Calculated properties

C<sub>14</sub>H<sub>10</sub>Cl<sub>4</sub> (P2<sub>1</sub>) by r2SCAN+rVV10 => distance to the next valence band 0.00 eV
YVNi<sub>2</sub>Sn<sub>2</sub> (Pmn2<sub>1</sub>) by DFT (r2SCAN) => distance to the next valence band 0.03 eV
C<sub>9</sub>H<sub>3</sub>BCl<sub>4</sub>F<sub>2</sub>N<sub>2</sub> (P-1) by r2SCAN+rVV10 => distance to the next valence band 0.06 eV
CdHf2TeO8 (Cmmm) by DFT (r2SCAN) => distance to the next valence band 0.33 eV
ordered K<sub>0.5</sub>Na<sub>0.5</sub>GaH<sub>4</sub> (R-3m) by DFT (r2SCAN) => distance to the next valence band 0.20 eV
Na<sub>7</sub>PaO<sub>6</sub> (R3) by DFT (r2SCAN) => distance to the next valence band 0.00 eV
BaCu<sub>2</sub>TiS<sub>4</sub> (I222) by DFT (r2SCAN) => distance to the next valence band 1.22 eV
NaSr<sub>3</sub>TaO<sub>6</sub> (R-3c) by DFT (r2SCAN) => distance to the next valence band 0.00 eV